Calculated properties

a-InZnO (In:Zn = 1:3), Zn atom (neighbours O at 1.88, 1.99, 2.03 and 2.08 Å; nearest metal Zn at 2.94 Å; 3.68 Å from the defect) at an O vacancy (charge +2; the missing O was bonded to 4 In; nearest metals In at 2.2 Å, In at 2.5 Å, In at 2.6 Å, In at 2.6 Å and Zn at 2.9 Å); LAK on r²SCAN geometries (remark: such values missed their lab check; a learned potential made the glass); nuclear quadrupole coupling constant C_Q of ⁶⁷Zn -23.3 MHz; asymmetry η_Q of the quadrupole coupling tensor 0.27
amorphous InGaZnO4 (a-InGaZnO4), Zn atom (bonded to 4 O and 1 H; to 4 O without the defect; 1.82 Å from the defect) at interstitial H (charge -1; as H on metal; nearest metals Zn at 1.7 Å, Zn at 1.8 Å, Ga at 3.0 Å, Ga at 3.0 Å and Zn at 3.2 Å); DFT (r2SCAN) (remark: such values missed their lab check; a learned potential made the glass; usually not the lowest form at this charge); nuclear quadrupole coupling constant C_Q of ⁶⁷Zn 13.1 MHz; asymmetry η_Q of the quadrupole coupling tensor 0.49